Simulation summary

1. double perovskite LiLa2SbO6, (010) surface, slab thickness = 8.6 Å: DFT (PBEsol) surface energy 1.16 J m⁻²
2. intermetallic TaPd2Cu (space group I4/mmm), (100) surface, slab thickness = 7.7 Å: r²SCAN+SOC surface energy 2.29 J m⁻²
3. Ti2IrO5 (space group C2/m), (100) surface, 9.6 Å film: MACE-MPA-0 (machine-learned potential) surface energy 0.35 J m⁻²
4. tungsten indium oxide WInO4 (space group Cmmm), (010) surface, slab thickness = 10.5 Å: SevenNet-0 (machine-learned potential) surface energy 0.45 J m⁻²
5. SrGa2Al (space group Pnma), (001) surface, 11.4 Å film: DFT (r2SCAN) surface energy 0.86 J m⁻²
6. intermetallic Mg5In (space group Amm2), (100) surface, slab thickness = 6.5 Å: DFT (PBEsol) surface energy 0.77 J m⁻²
7. lanthanum copper germanide LaCu3Ge2 (space group P63/mmc), (10-10) surface, slab thickness = 7.1 Å: HSE12 (remark: doubtful: it includes the strain energy of another functional's geometry) surface energy 1.39 J m⁻²
8. barium molybdate(VI) (space group P21/m), (001) surface, slab thickness = 14.9 Å: hybrid DFT (HSE06) surface energy 0.25 J m⁻²
9. VNbO4 (space group C2/c), (010) surface, 10.0 Å film: r²SCAN+D3(BJ)-ATM surface energy 0.45 J m⁻²
10. intermetallic Ti3Pd7 (space group C2/m), (100) surface, slab thickness = 13.7 Å: DFT (PBEsol) surface energy 2.11 J m⁻²
11. LaCN2F (space group P21/m), (110) surface, 6.3 Å film: hybrid DFT (HSE06) surface energy 0.43 J m⁻²
12. InGa2AlO6 (space group R-3), (11-20) surface, 5.2 Å film: DFT (PBEsol) surface energy 1.21 J m⁻²
13. cobalt rhodium arsenide CoRhAs2 (space group P21/m), (010) surface, slab thickness = 5.3 Å: r²SCAN-L (remark: doubtful: it includes the strain energy of another functional's geometry) surface energy 1.20 J m⁻²
14. intermetallic SrRh2Ga2 (space group I4/mmm), (100) surface, slab thickness = 8.6 Å: PET-OMat-S (machine-learned potential) surface energy 1.24 J m⁻²
15. chromium diarsenide (space group Cmc21), (110) surface, slab thickness = 8.8 Å: PET-OMat-S (machine-learned potential) surface energy 1.11 J m⁻²
16. tantalum nickel germanide Ta2NiGe (space group P21/m), (001) surface, slab thickness = 13.1 Å: DFT (r2SCAN) surface energy 2.47 J m⁻²